crystal, space group, theory, remark, result
C15 Ru₂Th (100), -, r2SCAN, perhaps lowered by a distortion, surface energy γ 1.7 J/m²
BaSrMgTeO6, F-43m, r2SCANh, -, calculated bandgap energy 4.2 eV